Computed values

| crystal | space group | theory | cell length a [Å] | unit-cell parameter b [Å] | c [Å] |
|---|---|---|---|---|---|
| CrAs2 | Pnn2 | DFT-r2SCAN | 5.407 | 6.356 | 3.098 |